Calculated properties

tungsten mononitride in Pm-3m, #221, Si impurity, chemical potentials bounded by the elemental phases or spontaneous vacancy formation, competing compounds not considered by RPBE on r²SCAN geometries (remark: not checked against measurements; this route is in doubt) -> W-rich equilibrium activation enthalpy of interstitial diffusion, with its most stable site as the zero of energy 6.47 eV, N-rich equilibrium activation enthalpy of interstitial diffusion, with its most stable site as the zero of energy 6.47 eV
molybdenum disilicide in I4/mmm, #139, Ti impurity, chemical potentials bounded by the elemental phases or spontaneous vacancy formation, competing compounds not considered by optB86b-vdW on r²SCAN geometries (remark: not checked against measurements; may not be converged with the cell's size; this route is in doubt) -> Mo-rich equilibrium activation enthalpy of interstitial diffusion, with its most stable site as the zero of energy 6.39 eV, Si-rich equilibrium activation enthalpy of interstitial diffusion, with its most stable site as the zero of energy 7.67 eV
pentatitanium trisilicide in P63/mcm, #193, Ta impurity, chemical potentials bounded by the elemental phases or spontaneous vacancy formation, competing compounds not considered by RPBE on r²SCAN geometries (remark: not checked against measurements) -> Ti-rich equilibrium activation enthalpy of interstitial diffusion, with its most stable site as the zero of energy 3.74 eV, Si-rich equilibrium activation enthalpy of interstitial diffusion, with its most stable site as the zero of energy 4.94 eV
titanium diboride in P6/mmm, #191, Al impurity, chemical potentials bounded by the elemental phases or spontaneous vacancy formation, competing compounds not considered by RPBE on r²SCAN geometries (remark: not checked against measurements; may not be converged with the cell's size; this route is in doubt) -> Ti-rich equilibrium activation enthalpy of interstitial diffusion, with its most stable site as the zero of energy 8.55 eV, B-rich equilibrium activation enthalpy of interstitial diffusion, with its most stable site as the zero of energy 11.37 eV
zirconium mononitride in Fm-3m, #225, Sn impurity, chemical potentials bounded by the elemental phases or spontaneous vacancy formation, competing compounds not considered by r²SCAN (remark: not checked against measurements) -> Zr-rich equilibrium activation enthalpy of interstitial diffusion, with its most stable site as the zero of energy 9.33 eV, N-rich equilibrium activation enthalpy of interstitial diffusion, with its most stable site as the zero of energy 11.55 eV
TiC in Fm-3m, dissolved Ru, rich limits set by the pure elements or spontaneous vacancies, ignoring other compounds by PBEsol on r²SCAN geometries (remark: not checked against measurements) -> Ti-rich equilibrium activation enthalpy of interstitial diffusion, with its most stable site as the zero of energy 7.07 eV, C-rich equilibrium activation enthalpy of interstitial diffusion, with its most stable site as the zero of energy 7.74 eV
nickel monosilicide in Pnma, #62, Au impurity, chemical potentials bounded by the elemental phases or spontaneous vacancy formation, competing compounds not considered by RPBE on r²SCAN geometries (remark: not checked against measurements) -> Ni-rich equilibrium activation enthalpy of interstitial diffusion, with its most stable site as the zero of energy 3.76 eV, Si-rich equilibrium activation enthalpy of interstitial diffusion, with its most stable site as the zero of energy 3.47 eV
titanium disilicide in Fddd, #70, Nb impurity, chemical potentials bounded by the elemental phases or spontaneous vacancy formation, competing compounds not considered by optB86b-vdW on r²SCAN geometries (remark: not checked against measurements; a lower, disordered structure isn't counted; this route is in doubt) -> Ti-rich equilibrium activation enthalpy of interstitial diffusion, with its most stable site as the zero of energy 4.14 eV, Si-rich equilibrium activation enthalpy of interstitial diffusion, with its most stable site as the zero of energy 5.79 eV
ZrB2 in P6/mmm, dissolved Co, rich limits set by the pure elements or spontaneous vacancies, ignoring other compounds by PBEsol on r²SCAN geometries (remark: not checked against measurements; may not be converged with the cell's size; this route is in doubt) -> Zr-rich equilibrium activation enthalpy of interstitial diffusion, with its most stable site as the zero of energy 6.32 eV, B-rich equilibrium activation enthalpy of interstitial diffusion, with its most stable site as the zero of energy 5.91 eV
tantalum disilicide in P6222, #180, Li impurity, chemical potentials bounded by the elemental phases or spontaneous vacancy formation, competing compounds not considered by PBEsol on r²SCAN geometries (remark: not checked against measurements) -> Ta-rich equilibrium activation enthalpy of interstitial diffusion, with its most stable site as the zero of energy 3.84 eV, Si-rich equilibrium activation enthalpy of interstitial diffusion, with its most stable site as the zero of energy 3.64 eV
tantalum mononitride in P-6m2, #187, Co impurity, chemical potentials bounded by the elemental phases or spontaneous vacancy formation, competing compounds not considered by RPBE on r²SCAN geometries (remark: not checked against measurements) -> Ta-rich equilibrium activation enthalpy of interstitial diffusion, with its most stable site as the zero of energy 7.21 eV, N-rich equilibrium activation enthalpy of interstitial diffusion, with its most stable site as the zero of energy 9.10 eV
hafnium mononitride in Fm-3m, #225, Ag impurity, chemical potentials bounded by the elemental phases or spontaneous vacancy formation, competing compounds not considered by optB86b-vdW on r²SCAN geometries (remark: not checked against measurements) -> Hf-rich equilibrium activation enthalpy of interstitial diffusion, with its most stable site as the zero of energy 8.34 eV, N-rich equilibrium activation enthalpy of interstitial diffusion, with its most stable site as the zero of energy 10.00 eV
IrO2 in P42/mnm, dissolved Al, rich limits set by the pure elements or spontaneous vacancies, ignoring other compounds by optB86b-vdW on r²SCAN geometries (remark: not checked against measurements) -> Ir-rich equilibrium activation enthalpy of interstitial diffusion, with its most stable site as the zero of energy 5.20 eV, O-rich equilibrium activation enthalpy of interstitial diffusion, with its most stable site as the zero of energy 8.04 eV
Nb in Im-3m, dissolved Ru by optB86b-vdW on r²SCAN geometries (remark: the same calculation in r2SCAN missed its lab check) -> Q_int (equilibrium, from the most stable site) 3.74 eV
tantalum monocarbide in Fm-3m, #225, W impurity, chemical potentials bounded by the elemental phases or spontaneous vacancy formation, competing compounds not considered by RPBE on r²SCAN geometries (remark: not checked against measurements) -> Ta-rich equilibrium activation enthalpy of interstitial diffusion, with its most stable site as the zero of energy 10.90 eV, C-rich equilibrium activation enthalpy of interstitial diffusion, with its most stable site as the zero of energy 11.32 eV
Ta4N5 in I4/m, #87, Co impurity, chemical potentials bounded by the elemental phases or spontaneous vacancy formation, competing compounds not considered by r²SCAN (remark: not checked against measurements; this route is in doubt) -> Ta-rich equilibrium activation enthalpy of interstitial diffusion, with its most stable site as the zero of energy 5.21 eV, N-rich equilibrium activation enthalpy of interstitial diffusion, with its most stable site as the zero of energy 5.95 eV
tungsten semicarbide in P-31m, #162, Cu impurity, chemical potentials bounded by the elemental phases or spontaneous vacancy formation, competing compounds not considered by PBEsol on r²SCAN geometries (remark: not checked against measurements) -> W-rich equilibrium activation enthalpy of interstitial diffusion, with its most stable site as the zero of energy 3.94 eV, C-rich equilibrium activation enthalpy of interstitial diffusion, with its most stable site as the zero of energy 4.05 eV
dimolybdenum nitride in I41/amd, #141, Al impurity, chemical potentials bounded by the elemental phases or spontaneous vacancy formation, competing compounds not considered by PBEsol on r²SCAN geometries (remark: not checked against measurements; the host's order may not be its lowest; the perfect host can distort, which makes this less sure; a lower, rearranged form of the interstitial may be missing; a lower, disordered structure isn't counted; this route is in doubt) -> Mo-rich equilibrium activation enthalpy of interstitial diffusion, with its most stable site as the zero of energy 6.46 eV, N-rich equilibrium activation enthalpy of interstitial diffusion, with its most stable site as the zero of energy 6.75 eV
dititanium nitride in P42/mnm, #136, Cu impurity, chemical potentials bounded by the elemental phases or spontaneous vacancy formation, competing compounds not considered by RPBE on r²SCAN geometries (remark: not checked against measurements) -> Ti-rich equilibrium activation enthalpy of interstitial diffusion, with its most stable site as the zero of energy 0.78 eV, N-rich equilibrium activation enthalpy of interstitial diffusion, with its most stable site as the zero of energy 2.35 eV
niobium(IV) carbide in Fm-3m, #225, Al impurity, chemical potentials bounded by the elemental phases or spontaneous vacancy formation, competing compounds not considered by optB86b-vdW on r²SCAN geometries (remark: not checked against measurements; this route is in doubt) -> Nb-rich equilibrium activation enthalpy of interstitial diffusion, with its most stable site as the zero of energy 8.55 eV, C-rich equilibrium activation enthalpy of interstitial diffusion, with its most stable site as the zero of energy 8.68 eV
tungsten disilicide in I4/mmm, #139, Ag impurity, chemical potentials bounded by the elemental phases or spontaneous vacancy formation, competing compounds not considered by RPBE on r²SCAN geometries (remark: not checked against measurements; may not be converged with the cell's size; this route is in doubt) -> W-rich equilibrium activation enthalpy of interstitial diffusion, with its most stable site as the zero of energy 7.34 eV, Si-rich equilibrium activation enthalpy of interstitial diffusion, with its most stable site as the zero of energy 6.89 eV
divanadium nitride in P-31m, #162, W impurity, chemical potentials bounded by the elemental phases or spontaneous vacancy formation, competing compounds not considered by RPBE on r²SCAN geometries (remark: not checked against measurements; this route is in doubt) -> V-rich equilibrium activation enthalpy of interstitial diffusion, with its most stable site as the zero of energy 6.82 eV, N-rich equilibrium activation enthalpy of interstitial diffusion, with its most stable site as the zero of energy 8.10 eV
titanium mononitride in Fm-3m, #225, Ni impurity, chemical potentials bounded by the elemental phases or spontaneous vacancy formation, competing compounds not considered by RPBE on r²SCAN geometries (remark: not checked against measurements) -> Ti-rich equilibrium activation enthalpy of interstitial diffusion, with its most stable site as the zero of energy 4.39 eV, N-rich equilibrium activation enthalpy of interstitial diffusion, with its most stable site as the zero of energy 5.33 eV
cobalt disilicide in Fm-3m, #225, Ni impurity, chemical potentials bounded by the elemental phases or spontaneous vacancy formation, competing compounds not considered by optB86b-vdW on r²SCAN geometries (remark: not checked against measurements) -> Co-rich equilibrium activation enthalpy of interstitial diffusion, with its most stable site as the zero of energy 2.74 eV, Si-rich equilibrium activation enthalpy of interstitial diffusion, with its most stable site as the zero of energy 3.40 eV